At the r2SCAN ΔSCF level, Be on Si's site next to vanadium (V, which isn't a vacancy) on Si's site in 4H-SiC (space group P63mc) (4H polytype, charge -1, on the Si site with 4 C at 1.88 to 1.89 Å and the Si site with 4 C at 1.89 to 1.90 Å, atom: V with 4 C at 1.83 to 1.99 Å, part of the defect) (remark: such values missed their lab check, which had only other elements) shows a core-level V 2p binding-energy shift (relative to vanadium (V, which isn't a vacancy) on Si's site at charge +1) of -1.02 eV, an initial-state part of the V 2p shift (relative to vanadium (V, which isn't a vacancy) on Si's site at charge +1) of -1.04 eV and a final-state (screening) part of the V 2p shift (relative to vanadium (V, which isn't a vacancy) on Si's site at charge +1) of 0.02 eV.